Computed values

Formula, Case, Method, Remark, Result
"single Pd atom on S-deficient freestanding monolayer 1T-ZrS2, with a closest pair of S atoms removed from the top and bottom surfaces", in its most strongly bound position, r2SCAN+rVV10, -, distance from the sheet's mid-plane 1.17 Å; Bader charge of Pd -0.78 e; shortest Pd-S distance 2.47 Å; shortest Pd-Zr distance 2.60 Å
single He atom interacting with a perfect free-standing monolayer of 1H-MoSe2, at the transition state for permeation, r2SCAN+rVV10, -, distance from the sheet's mid-plane 0.74 Å; Bader charge of He -0.12 e; shortest distance from the guest He to the sheet's Mo 1.92 Å; widening of the opening (mean in-plane move of the nearest atoms away from the guest) 0.09 Å; largest displacement of an atom of the sheet 0.24 Å; deformation energy of the sheet 0.88 eV
"single Hf atom on S-deficient freestanding monolayer 1T-HfS2, with a closest pair of S atoms removed from the top and bottom surfaces", in its most strongly bound position, r2SCAN+rVV10, a site away from the opening is lower, distance from the sheet's mid-plane 0.00 Å; Bader charge of Hf 1.53 e; Hirshfeld moment of Hf 0.02 μB; net spin moment 0.0 μB; shortest Hf-S distance 2.43 Å; shortest Hf-Hf distance 3.06 Å
"single Pb atom on Se-deficient freestanding monolayer 1T-PtSe2, with a closest pair of Se atoms removed from the top and bottom surfaces", at the saddle point for penetration through the sheet, r2SCAN+rVV10, -, distance from the sheet's mid-plane 1.16 Å; Bader charge of Pb 0.77 e; Hirshfeld moment of Pb 0.02 μB; net spin moment 0.0 μB; shortest Pb-Pt distance 2.60 Å; deformation energy of the sheet 2.28 eV